## LaCu4In (F-43m, #216)
SOGGA results
atomic volume: 16.0 Å³ per atom

## ZrSi5C6 (R3, #146)
DD-r²SCANH results
computed direct band gap: 2.949 eV

## KGaO2 (Pna21, #33)
r²SCAN+rVV10 results
computed direct band gap: 3.811 eV

## GaAl3AsSb3 (R3m, #160), +3% uniaxial deformation along [1-100], cell otherwise fixed
PET-OMat-S+D3(BJ) (machine-learned potential) results
energy relative to the unstrained structure: 7.536 meV/atom
uniaxial stress (+ tensile, − compressive): 2.877 GPa

## Al5PAsSb3 (Imm2, #44), under 2 GPa pressure
HSE06 results
computed electronic band gap: 1.51 eV

## Li2TlAsS4 (I-42m, #121)
r2SCAN results
enthalpy of formation: -0.78 eV/atom

## Ti2PtPdGa2 (P-6m2), at 8 GPa
PBEsol results
N(E) within ~0.2 eV of EF: 0.583 states/eV per atom

## TiTaAlC (P-6m2, #187)
HSE12s results
computed electronic band gap: 0.00 eV